Simulation summary

Sc3 Tl1 (Pm-3m) / DFT-PBEsol (remark: without LO-TO splitting) / ω_max(Γ) 229 cm^-1
TiZnIn2 (P4/mmm) / SevenNet-l3i5 (machine-learned potential) (remark: without LO-TO splitting) / ω_max(Γ) 183 cm^-1
BaZrN2 (R-3m) / DFT-PBEsol (remark: without LO-TO splitting) / ω_max(Γ) 561 cm^-1
Co2 Ge2 Ni1 Ru1 (P3m1) / DFT (LDA) (remark: without LO-TO splitting) / ω_max(Γ) 287 cm^-1